Simulation summary

crystal, system, functional, remark, enthalpy relative to the separated reactants at 298 K [kJ/mol]
reactant complex of the gas-phase protolysis Ti(N(CH3)2)3Cp + HCOOH → Ti(N(CH3)2)3(HCOO) + CpH, in the singlet electronic state, PW6B95-D3(BJ)//ωB97X-D3(BJ), not checked against measurements, -45.3